Si(100)-(2×1), with one F on each dimer atom, recoil ejection of F from the surface, kick along the outward normal to the F atom, which has 1 F-Si bond to the surface and is outermost, 1.18 nm² cell at 0 K, one trajectory after a recoil of 6.914 eV / r²SCAN molecular dynamics / surface-normal KE of F (t = 6.73 fs): 5.22 eV / surface-normal KE of F (t = 14.89 fs): 3.24 eV / surface-normal KE of F (t = 25.39 fs): 1.85 eV / surface-normal KE of F (t = 36.52 fs): 1.19 eV / surface-normal KE of F (t = 52.98 fs): 0.78 eV / surface-normal KE of F (t = 72.05 fs): 0.63 eV
Si0.5Ge0.5(100)-(2×1), with one H on each dimer atom, then modified (H replaced by F: 3.3 per nm²), recoil ejection of F from the surface, 6.813 eV F recoil perpendicular to and away from the surface, outermost site, 1 F–Si surface bond, cell area 1.22 nm², 0 K, one run / r²SCAN molecular dynamics / surface-normal KE of F (t = 6.77 fs): 5.20 eV / surface-normal KE of F (t = 14.89 fs): 3.35 eV / surface-normal KE of F (t = 23.89 fs): 2.14 eV / surface-normal KE of F (t = 35.89 fs): 1.37 eV / surface-normal KE of F (t = 50.89 fs): 0.98 eV / surface-normal KE of F (t = 67.39 fs): 0.79 eV